{"compound": "disodium metasilicate", "space_group": "Cmc2₁, no. 36", "method": "DD-r²SCANH", "excess of the least direct gap over the band gap by DD-r2SCANH [eV]": 0.31}
{"compound": "Hf2ZrN4", "space_group": "C2/m", "method": "DD-r²SCANH with spin-orbit coupling", "excess of the least direct gap over the band gap by DD-r2SCANH [eV]": 0.03}
{"compound": "K2ZnF4", "space_group": "I4/mmm", "method": "DD-r²SCANH with spin-orbit coupling", "excess of the least direct gap over the band gap by DD-r2SCANH [eV]": 1.24}
{"compound": "delafossite LaCuO₂", "space_group": "R3̄m, no. 166", "method": "DD-r²SCANH with spin-orbit coupling", "excess of the least direct gap over the band gap by DD-r2SCANH [eV]": 0.03}
{"compound": "calcite (calcium carbonate)", "method": "DD-r²SCANH", "excess of the least direct gap over the band gap by DD-r2SCANH [eV]": 0.33}
{"compound": "Hg₂SiO₄", "space_group": "Fddd, no. 70", "method": "DD-r²SCANH with spin-orbit coupling", "excess of the least direct gap over the band gap by DD-r2SCANH [eV]": 0.00}
{"compound": "Mg3CdTe4", "space_group": "P-43m", "method": "DD-r²SCANH with spin-orbit coupling", "excess of the least direct gap over the band gap by DD-r2SCANH [eV]": 0.00}
{"compound": "lanthanum(III) formate", "space_group": "R3m, no. 160", "method": "DD-r²SCANH with spin-orbit coupling", "excess of the least direct gap over the band gap by DD-r2SCANH [eV]": 0.07}
{"compound": "beta-calcium metaphosphate", "method": "DD-r²SCANH", "excess of the least direct gap over the band gap by DD-r2SCANH [eV]": 0.02}
{"compound": "CaTe2O5", "space_group": "P21/c", "method": "DD-r²SCANH with spin-orbit coupling", "excess of the least direct gap over the band gap by DD-r2SCANH [eV]": 0.11}
{"compound": "InGaAl2O6", "space_group": "Cm", "method": "DD-r²SCANH with spin-orbit coupling", "excess of the least direct gap over the band gap by DD-r2SCANH [eV]": 0.10}
{"compound": "2H-AuAlO2", "space_group": "P63/mmc", "method": "DD-r²SCANH with spin-orbit coupling", "excess of the least direct gap over the band gap by DD-r2SCANH [eV]": 0.78}